Simulation summary

- aluminum replacing zirconium paired with a vacancy of oxygen at the 180-degree domain wall on (010) in polar orthorhombic (Pca21) ZrO2, tetragonal mode flipped at the wall with zero polar-layer shift (local Pbca stacking), total defect charge +1, sites (0, 0, 0) and (0.25, -0.25, -0.25) of the nonpolar prototype cell, 3-fold O site, areal pair density 1/(54 Å²): LDA on r²SCAN+rVV10 geometries (remark: not checked against measurements; the defect partly reverses its neighbours; uncorrected for its images' field, which can attract the wall) defect–domain-wall binding energy (positive = attractive) -0.006 eV, absolute energy difference between the two domains 0.469 eV
- Gd_Hf at the 180° domain wall on (100) in polar orthorhombic Hf0.5Zr0.5O2 (space group Pca2_1), tetragonal pattern preserved, polar layers aligned, layered cation ordering alternating along c, charge state -1, defect at (0, 0, 0) in the nonpolar parent cell, one defect per 51 Å² of wall area: r²SCAN+rVV10 (remark: not checked against measurements; the two domains differ here, though by symmetry they shouldn't; the fixed cell favours places midway through a step; uncorrected for its images' field, which can attract the wall) defect–domain-wall binding energy (positive = attractive) -0.017 eV
- Si in place of Hf at the 180° domain wall on (010) in polar orthorhombic (Pca21) Hf0.5Zr0.5O2, with the tetragonal pattern kept and the polar layers in register, cations ordered in planes that alternate along c, at +1% biaxial strain across the polar axis, charge 0, defect at (0, 0, 0) of the non-polar parent's cell, one defect per 53 Å² of wall: HSE06 on r²SCAN+rVV10 geometries (remark: not checked against measurements; the defect partly reverses its neighbours; the wall slides freely from some places) defect–domain-wall binding energy (positive = attractive) 0.695 eV
- polar orthorhombic Pca2₁ Hf0.5Zr0.5O2 with an O vacancy at the 180° domain wall on (010), DW with tetragonal motif retained and polar layers lined up, [001] layered cation order, net defect charge +1 e, frac. coords (0.25, 0.75, 0.25) in the nonpolar parent, O site (CN 3), 53 Å² of DW per defect: PBEsol on r²SCAN+rVV10 geometries (remark: not checked against measurements; the wall slides freely from some places; the wall is held partway through a step, so it depends on the defects' spacing; uncorrected for its images' field, which can attract the wall) defect–domain-wall binding energy (positive = attractive) 0.125 eV
- Mo-on-Nb substitutional defect at the 180° ferroelectric domain wall parallel to (11-20) in R3c LiNbO3, Y wall, defect charge +1 e, site (0.5, 0.5, 0.5) of the paraelectric rhombohedral parent cell, A_wall = 82 Å² per defect: LDA on r²SCAN+rVV10 geometries (remark: not checked against measurements; uncorrected for its images' field, which can attract the wall) defect–domain-wall binding energy (positive = attractive) 0.021 eV, absolute energy difference between the two domains 0.007 eV
- Li replacing Zn at the 180° (21-30) DW in wurtzite-phase ZnO, IDB* model, kink interval 2½ cells, step mechanism: kink motion, charge: -1, wall area per defect: 89 Å²: PBEsol on r²SCAN+rVV10 geometries (remark: not checked against measurements; uncorrected for its images' field, which can attract the wall) defect–domain-wall binding energy (positive = attractive) 0.051 eV, absolute energy difference between the two domains 0.000 eV
- La_Hf at the 180° domain wall on (010) in polar orthorhombic Hf0.5Zr0.5O2 (space group Pca2_1), with the tetragonal pattern kept and the polar layers in register, cations ordered in planes that alternate along c, at +1% biaxial strain across the polar axis, charge -1, defect at (0, 0, 0) of the non-polar parent's cell, one defect per 53 Å² of wall: HSE06 on r²SCAN+rVV10 geometries (remark: not checked against measurements; uncorrected for its images' field, which can attract the wall) defect–domain-wall binding energy (positive = attractive) 0.140 eV, absolute energy difference between the two domains 0.001 eV
- Ca-on-Li substitutional defect at the 180° ferroelectric domain wall parallel to (11-20) in R3c LiNbO3, Y wall, defect charge +1 e, site (0.25, 0.25, 0.25) of the paraelectric rhombohedral parent cell, A_wall = 82 Å² per defect: r²SCAN on r²SCAN+rVV10 geometries (remark: not checked against measurements; uncorrected for its images' field, which can attract the wall) defect–domain-wall binding energy (positive = attractive) 0.033 eV, absolute energy difference between the two domains 0.001 eV
- Sr in place of Hf at the 180° domain wall on (100) in polar orthorhombic (Pca21) HfO2, with the tetragonal pattern reversed and the polar layers in register, charge -2, defect at (0, 0, 0) of the non-polar parent's cell, one defect per 51 Å² of wall: LDA on r²SCAN+rVV10 geometries (remark: not checked against measurements; uncorrected for its images' field, which can attract the wall) defect–domain-wall binding energy (positive = attractive) 0.322 eV, absolute energy difference between the two domains 0.004 eV
- Si replacing Al at the 180° (11-20) DW in wurtzite-phase AlN, inversion boundary with armchair structure, defects carrying charge +1, one in each 107 Å² of the wall plane: r²SCAN on r²SCAN+rVV10 geometries (remark: not checked against measurements; uncorrected for its images' field, which can attract the wall) defect–domain-wall binding energy (positive = attractive) 0.037 eV, absolute energy difference between the two domains 0.000 eV
- ferroelectric Pca21 HfO2 with the La_Hf–V_O pair at a head-to-tail 90° (011) domain wall, a twin that exchanges b and c, by the operation (a,c,b), charge +1, defect at (0, 0, 0) and (0.25, -0.25, -0.25) of the non-polar parent's cell, 3-fold O site, one defect per 74 Å² of wall: r²SCAN on r²SCAN+rVV10 geometries (remark: not checked against measurements; the periodic cell distorts the wall's potential step; the wall slides freely from some places; uncorrected for its images' field, which can attract the wall) defect–domain-wall binding energy (positive = attractive) 0.639 eV
- In replacing Al at the 180° (10-10) DW in wurtzite-phase AlN, IDB* boundary (zigzag), defect carrying charge 0, sheet density of one defect per 185 Å²: HSE06 on r²SCAN+rVV10 geometries (remark: not checked against measurements) defect–domain-wall binding energy (positive = attractive) 0.009 eV, absolute energy difference between the two domains 0.000 eV
- Ta replacing Al at the 180° (11-20) DW in wurtzite-phase AlN, inversion boundary with armchair structure, defects carrying charge +2, one in each 107 Å² of the wall plane: LDA on r²SCAN+rVV10 geometries (remark: not checked against measurements; uncorrected for its images' field, which can attract the wall) defect–domain-wall binding energy (positive = attractive) 0.042 eV, absolute energy difference between the two domains 0.000 eV
- N_O at the 180° domain wall on (010) in polar orthorhombic ZrO2 (space group Pca2_1), Pbca-like boundary, tetragonal distortion in antiphase, polar layers in registry, net defect charge -1 e, at reduced coordinates (0.25, 0.25, 0.25) of the nonpolar parent phase, 4-fold O site, one defect every 54 Å² of boundary: PBEsol on r²SCAN+rVV10 geometries (remark: not checked against measurements; uncorrected for its images' field, which can attract the wall) defect–domain-wall binding energy (positive = attractive) 0.010 eV, absolute energy difference between the two domains 0.000 eV
- paired Sc_Ga substituents at the 180° DW on (10-10) in wz-GaN, zigzag polarity-inversion boundary IDB*, defect charge 0, crystal coordinates (0.333, 0.667, 0) and (-0.667, -0.333, 0) on the nonpolar parent's axes, one defect per 99 Å² of interface: LDA on r²SCAN+rVV10 geometries (remark: not checked against measurements) defect–domain-wall binding energy (positive = attractive) 0.132 eV, absolute energy difference between the two domains 0.001 eV
- Mg in place of Ga paired with Hf in place of Ga at the 180° domain wall on (10-10) in wurtzite GaN, the zigzag inversion boundary IDB*, charge 0, defect at (0.333, 0.667, 0) and (-0.333, 0.333, -0.5) of the non-polar parent's cell, one defect per 99 Å² of wall: r²SCAN on r²SCAN+rVV10 geometries (remark: not checked against measurements; a deeper place may be missing) defect–domain-wall binding energy (positive = attractive) 0.106 eV
- an interstitial O at the 180° domain wall on (010) in polar orthorhombic (Pca21) HfO2, with the tetragonal pattern reversed and the polar layers in register, which is locally Pbca, charge -2, defect at (0, 0, 0.5) of the non-polar parent's cell, one defect per 53 Å² of wall: r²SCAN on r²SCAN+rVV10 geometries (remark: not checked against measurements; the defect partly reverses its neighbours; the defect changes its form as the wall passes; a layer can be half reversed, so the wall's places are only nominal; the extra O can hold its layer partly reversed; uncorrected for its images' field, which can attract the wall) defect–domain-wall binding energy (positive = attractive) 0.016 eV
- Y_Hf at the 180° domain wall on (010) in polar orthorhombic Hf0.5Zr0.5O2 (space group Pca2_1), Pbca-type DW (tetragonal-mode reversal, no polar-layer shift), alternating (001) cation planes, charge state -1, defect site (0, 0, 0) of the nonpolar parent, 53 Å² of DW per defect: PBEsol on r²SCAN+rVV10 geometries (remark: not checked against measurements; uncorrected for its images' field, which can attract the wall) defect–domain-wall binding energy (positive = attractive) 0.040 eV, absolute energy difference between the two domains 0.001 eV
- Al_Hf at the 180° domain wall on (110) in polar orthorhombic HfO2 (space group Pca2_1), with the tetragonal pattern reversed and the polar layers in register, charge -1, defect at (0, 0, 0) of the non-polar parent's cell, one defect per 73 Å² of wall: HSE06 on r²SCAN+rVV10 geometries (remark: not checked against measurements; uncorrected for its images' field, which can attract the wall) defect–domain-wall binding energy (positive = attractive) 0.121 eV, absolute energy difference between the two domains 0.000 eV
- O replacing N at the 180° (11-20) DW in wurtzite-phase AlN, inversion boundary with armchair structure, defects carrying charge +1, one in each 107 Å² of the wall plane: r²SCAN+rVV10 (remark: not checked against measurements; uncorrected for its images' field, which can attract the wall) defect–domain-wall binding energy (positive = attractive) 0.109 eV, absolute energy difference between the two domains 0.000 eV
- Sr replacing Al at the 180° (10-10) DW in wurtzite-phase AlN, IDB* boundary (zigzag), defect carrying charge -1, sheet density of one defect per 93 Å²: LDA on r²SCAN+rVV10 geometries (remark: not checked against measurements; a deeper place may be missing; uncorrected for its images' field, which can attract the wall) defect–domain-wall binding energy (positive = attractive) 0.082 eV
- Fe in place of Ti paired with a vacancy of O at the head-to-tail 90° domain wall on (101) in tetragonal PbTiO3, charge +1, defect at (0.5, 0.5, 0.5) and (0.5, 0.5, 1) of the non-polar parent's cell, one defect per 89 Å² of wall: r²SCAN+rVV10 (remark: not checked against measurements; the periodic cell distorts the wall's potential step; uncorrected for its images' field, which can attract the wall) defect–domain-wall binding energy (positive = attractive) 0.103 eV, absolute energy difference between the two domains 0.497 eV
- Si_Zr at the 180° domain wall on (010) in polar orthorhombic ZrO2 (space group Pca2_1), tetragonal mode in antiphase across the wall, in-register polar layers (Pbca-like), 0 charge state, defect position (0, 0, 0) in nonpolar parent cell units, one defect every 54 Å² of wall: r²SCAN on r²SCAN+rVV10 geometries (remark: not checked against measurements) defect–domain-wall binding energy (positive = attractive) 0.013 eV, absolute energy difference between the two domains 0.001 eV
- co-substituted Y_Al–O_N pair at the 180° (11-20) DW in wurtzite-phase AlN, inversion boundary with armchair geometry, one defect of charge +1 per 107 Å² of boundary, on sites (0.333, 0.667, 0) and (-0.333, 0.333, 0) of the nonpolar prototype cell: HSE06 on r²SCAN+rVV10 geometries (remark: not checked against measurements; uncorrected for its images' field, which can attract the wall) defect–domain-wall binding energy (positive = attractive) 0.124 eV, absolute energy difference between the two domains 0.000 eV